First-principles data

r2SCAN with half a core hole predicts that an O atom (neighbours Zn at 1.94 Å (which has 4 O), Zn at 1.97 Å (4 O), Zn at 1.99 Å (4 O), In at 2.25 Å (6 O)) in amorphous 1:1:2 indium-gallium-zinc oxide (non-defective cell, melt-quench realization 3, spectrum broadened by 1 eV, photon energies calibrated using the experimental ZnO peak) (remark: such values missed their lab check; a learned potential made the glass) has an oxygen K-edge photoabsorption onset (defined by σ reaching 0.25 Mb) of 532.00 eV, an O K-edge XAS centroid (528–548 eV) of 538.88 eV, an O K-edge XAS peak position (1st of 3 peaks) of 535.1 eV, an E_peak (O K-edge XAS, 2nd of 3 peaks) of 537.4 eV and an O K-edge XAS peak energy E_peak (3rd of 3) of 545.4 eV.
LAK on r2SCAN geometries predicts that a Zn atom (bonded to 4 O at 1.87 to 2.01 Å) in amorphous In-Zn oxide (In:Zn = 1:5) (defect-free, quenched sample 1) (remark: such values missed their lab check; a learned potential made the glass) has a ⁶⁷Zn NMR quadrupolar coupling parameter C_Q of -19.7 MHz.
HSE06 predicts that a Cr interstitial in gallium(III) antimonide (remark: a lower state may be missing; a further charge may be stable; this method missed its lab check) has a most positive stable charge of 1 e and a lowest stable net charge of 0.00 e.
transition-state theory on ωB97M-V//r2SCAN+rVV10 gives tricarbonyl(2,3-dimethylbutadiene)ruthenium adsorbed on a full inhibitor layer of bis(dimethylamino)dimethylsilane (bound by SiMe2(NMe2)2 + H* → SiC4H12N* + C2H7N; 0.7 per nm²) on SiOCH, modeled as methylated amorphous SiO₂ with 2.8 Si-CH₃ and 1.4 OH per nm² (surface cell area 1.45 nm²) (remark: not checked against measurements; one patch of a glass that a learned potential made; the slab may have a lower form; with estimated vibrations) a lg(k_des/s⁻¹), molecular desorption, T = 150 °C of 11.7 and a lg(k_des/s⁻¹), molecular desorption, T = 250 °C of 13.0.
CCSD(T)//ωB97X-D3(BJ) gives electron-attachment-induced OH loss from gas-phase GeF₂(OH) giving GeF₂⁻ (remark: not checked against measurements) a thermochemical onset at 0 K of 1.23 eV.
r2SCAN with semicore states gives a Ga atom (bonded to 5 O at 1.85 to 2.22 Å) in a-InGaZnO₄ model prepared by cooling at 3 K/ps (defect-free, melt-quenched sample 3) (remark: such values missed their lab check; a learned potential made the glass) a nuclear quadrupole coupling constant C_Q of ⁷¹Ga of -16.1 MHz.
r2SCAN+rVV10 gives the 6-cation-layer unsupported (112) slab of anatase TiO₂ (space group I41/amd) (O → 2 F substitution, 1 per 29 Å² on each side) (remark: not checked against measurements) a mean interplanar spacing of cation planes 1 and 2 over both film surfaces, indexed from each surface inwards of 2.321 angstrom, a mean interplanar spacing of cation planes 2 and 3 over both film surfaces, indexed from each surface inwards of 2.330 angstrom and a mean interplanar spacing of cation planes 3 and 4 over both film surfaces, indexed from each surface inwards of 2.327 angstrom.
harmonic transition-state theory on RPBE//rev-vdW-DF2 gives the reaction CHNH* → HCN* + H* on Al-terminated RuAl(100) (remark: a much lower path may exist) a decadic logarithm of the forward rate coefficient in s⁻¹ at 200 °C of -4.5, a decadic logarithm of the forward rate coefficient in s⁻¹ at 300 °C of -1.4, a decadic logarithm of the forward rate coefficient in s⁻¹ at 400 °C of 0.8 and a log10 of the reverse rate constant in s⁻¹ at 300 °C, per site at unit coverages of 3.2.
harmonic transition-state theory on optB88-vdW//rev-vdW-DF2 gives the reaction PH2* → PH* + H* on Co(0001) (remark: the same calculation in rev-vdW-DF2 missed its lab check on barriers; the saddle is mainly another motion than the bond's breaking) a decadic logarithm of the forward rate coefficient in s⁻¹ at 200 °C of 11.1, a decadic logarithm of the forward rate coefficient in s⁻¹ at 300 °C of 11.4, a decadic logarithm of the forward rate coefficient in s⁻¹ at 400 °C of 11.6 and a log10 of the reverse rate constant in s⁻¹ at 300 °C, per site at unit coverages of 7.6.
PBEsol predicts that polar orthorhombic (Pca21) ZrO2 with Gd on 6.25% of the cation sites and compensating vacancies on 1.56% of the O sites ((001) film at +3% biaxial strain, one quasi-random Zr30Gd2O63 cell, single domain, axis 1 the long one and 3 along the polarization as counted from fluorite) (remark: not checked against measurements) has a piezoelectric strain coefficient d33,f of a clamped thin film, normal to the film plane of -6.94 pm/V.
optB88-vdW//r2SCAN+rVV10 predicts that ethanol adsorbed on bare (111) face of platinum (surface cell area 1.07 nm²) (remark: not checked against measurements; its electronic state is in doubt) has an energy change on adsorption of the intact molecule (negative if bound) of -0.70 eV.
LDA predicts that the Ca₂ZrO₄ member of the Ruddlesden-Popper homologous series (stress-free, space group Pbca, the ideal Ruddlesden-Popper cell's axes a ≤ b, single domain at 0 K and fixed strain) has a total (electronic + ionic) dielectric constant along a of 22.5, a static dielectric constant along b of 22.5 and a c-axis static κ of 15.3.